When La on Hf's site in HfO2 [Pca21] (charge +1, spin 1, about C1 symmetry, nucleus: Hf with 7 O at 2.03 to 2.26 Å, 8.28 Å from the atom with the most spin) is calculated with r2SCAN on HSE06 geometries (remark: a lower, rearranged state exists; the defect's images may have set the spin's place; the electron may be partly the host's own; the isotropic part lacks core polarization), the isotropic ¹⁷⁷Hf hyperfine coupling a is 4.80 MHz and the axial ¹⁷⁷Hf hyperfine coupling b (A∥ = a + 2b) is 2.56 MHz.